Computed values

DFT-PBE run on TiN [P6₃/mmc] (remark: doubtful) finished: mean Fermi velocity = 3.673 10⁵ m/s
DFT (LDA) run on In₃Ga [Cmmm], at 2 GPa (remark: doubtful) finished: mean Fermi velocity = 11.24 10⁵ m/s
DFT (LDA) run on In3Au [Fm-3m], on the lattice of In3Ga (remark: doubtful) finished: mean Fermi velocity = 11.14 10⁵ m/s
DFT (LDA) run on ZnGeN₂ [P6̄m2] finished: mean Fermi velocity = 3.462 10⁵ m/s
TPSS run on VMn [Pm-3m] finished: mean Fermi velocity = 5.533 10⁵ m/s
DFT-r2SCAN run on NbAg [P4/mmm], on the lattice of NbRu (remark: doubtful) finished: mean Fermi velocity = 3.748 10⁵ m/s
DFT-PBE run on WMo [Cmmm] (remark: doubtful) finished: mean Fermi velocity = 7.988 10⁵ m/s
DFT-r2SCAN run on NiAs-type ZrTe (remark: doubtful) finished: mean Fermi velocity = 3.273 10⁵ m/s
DFT-r2SCAN run on B2 FeCo (remark: doubtful) finished: mean Fermi velocity = 5.713 10⁵ m/s
DFT (LDA) run on Pd3Cu [Cmmm] (remark: doubtful) finished: mean Fermi velocity = 3.375 10⁵ m/s
DFT (LDA) run on VSe₂ [P3̄m1] (remark: doubtful) finished: mean Fermi velocity = 3.147 10⁵ m/s
BLYP run on PdTe₂ [P3̄m1], at 6 GPa (remark: doubtful) finished: mean Fermi velocity = 6.149 10⁵ m/s